DFT results

Within r²SCAN+SOC, TaO [I-4m2, no. 119] is found to have a density of states within about 0.4 eV of the Fermi level of 0.603 states/eV per atom.
Within DFT (PBEsol), Y2BaSe3 [P-3m1, no. 164] (C2/m order) is found to have a density of states within about 0.4 eV of the Fermi level of 0.425 states/eV per atom.
Within DFT (PBEsol), Pb4Si3 [R3m, no. 160] is found to have a density of states within about 0.4 eV of the Fermi level of 0.353 states/eV per atom.
Cu2FeMgN [P4/mmm, no. 123] was studied in DFT (PBEsol), where its density of states within about 0.4 eV of the Fermi level equals 0.524 states/eV per atom.
PtMn3 [P-4m2, no. 115] (+1.6% uniaxial strain along [100]) was studied in DFT (PBEsol), where its density of states within about 0.4 eV of the Fermi level equals 1.079 states/eV per atom, its largest spin moment on one atom equals 2.653 μB, its energy relative to the unstrained cell equals 1.681 meV/atom and its uniaxial stress, positive in tension equals 2.728 GPa. When unstrained PtMn3 (phase not stated) is measured, the ordered moment is 3 μB (for Mn, 77 K, atomically ordered).
Within DFT (r2SCAN), Sn6Ni3CoY [Cm, no. 8] (-3% biaxial strain in the (001) plane) is found to have a density of states within about 0.4 eV of the Fermi level of 0.518 states/eV per atom, an energy relative to the unstrained cell of 10.39 meV/atom and a mean in-plane stress, positive in tension of -2.941 GPa.
In4Y6CdMg [P4/mmm, no. 123] was studied in MS-PBEl, where its density of states within about 0.4 eV of the Fermi level equals 0.611 states/eV per atom.
MnNi4Au [P-1] was studied in DFT (PBEsol) (remark: not the ground state), where its density of states within about 0.4 eV of the Fermi level equals 1.528 states/eV per atom, its highest zone-centre vibration of the computed cell equals 274.0 cm⁻¹ and its largest spin moment on one atom equals 3.169 μB.
AuCuV10 [C2/m, no. 12] was studied in DFT (r2SCAN), where its density of states within about 0.4 eV of the Fermi level equals 1.018 states/eV per atom.
Within hybrid DFT (HSE06), Nb5Si3 [I4/mcm, no. 140] (+3% uniaxial strain along [100]) is found to have a density of states within about 0.4 eV of the Fermi level of 0.335 states/eV per atom, an energy relative to the unstrained cell of 15.40 meV/atom and a uniaxial stress, positive in tension of 10.13 GPa.
Zr4NO [Cmmm, no. 65] was studied in DFT (r2SCAN), where its density of states within about 0.4 eV of the Fermi level equals 0.451 states/eV per atom and its energy relative to the I41md order equals -4.883 meV/atom.
Sn2Nb2S7Se [P3m1, no. 156] was studied in rVV10, where its density of states within about 0.4 eV of the Fermi level equals 0.372 states/eV per atom, its shear modulus (Hill average) equals 24.42 GPa, its Young's modulus (Hill average) equals 61.14 GPa, its elastic constant C11 equals 129.0 GPa, its elastic constant C12 equals 33.20 GPa and its elastic constant C13 equals 15.24 GPa.
Within rVV10, W3TaS4Se4 [Imm2, no. 44] is found to have a density of states within about 0.4 eV of the Fermi level of 0.308 states/eV per atom, a shear modulus (Hill average) of 32.62 GPa, a Young's modulus (Hill average) of 81.43 GPa and a Poisson's ratio (Hill average) of 0.248.
Ti2FeNi9 [P4/mmm] was studied in SOGGA, where its density of states within about 0.4 eV of the Fermi level equals 0.608 states/eV per atom, its spin polarisation near the Fermi level equals -22.83 % and its largest spin moment on one atom equals 3.009 μB.
AlIn5Co6 [Cmmm, no. 65] was studied in r²SCAN+rVV10, where its density of states within about 0.4 eV of the Fermi level equals 0.800 states/eV per atom, its spin polarisation near the Fermi level equals -42.40 % and its largest spin moment on one atom equals 0.909 μB.
Within AM05, Sn2InNi9 [P-6m2, no. 187] is found to have a density of states within about 0.4 eV of the Fermi level of 1.403 states/eV per atom, a spin polarisation near the Fermi level of -43.27 % and a largest spin moment on one atom of 0.638 μB.